Simulation summary

According to LAK on r2SCAN geometries, a Zn atom (bonded to 4 O; 2.18 Å from the defect) at an O vacancy (charge +2; the missing O was bonded to 3 In and 1 Zn; nearest metals Zn at 2.2 Å, In at 2.4 Å, In at 2.5 Å, In at 2.6 Å and In at 3.0 Å) in amorphous multicomponent oxide with In, Ga and Zn cations in a mole ratio of 5:1:3 (remark: such values missed their lab check; a learned potential made the glass) has a C_Q (e²qQ/h) of ⁶⁷Zn of 45.3 MHz.
At the HSE06 on r2SCAN geometries level, a Zn atom (bonded to 5 O; 3.89 Å from the defect) at interstitial H (charge -1; as a hydroxyl; nearest metals Ga at 2.4 Å, Ga at 2.4 Å, Zn at 2.6 Å, Ga at 3.2 Å and Ga at 3.3 Å) in amorphous InGaZnO4 (cooled at 3 K/ps) (remark: such values missed their lab check; a learned potential made the glass; it may ionize in a larger cell; metals trap two of the electrons, and in HSE06 such forms are almost never as stable as charge +1) shows a C_Q (e²qQ/h) of ⁶⁷Zn of 18.3 MHz.